First-principles data

formula	symmetry	functional	bulk modulus [GPa]
CaMgCu2P2	P-3m1	MACE-MPA-0 (machine-learned potential)	74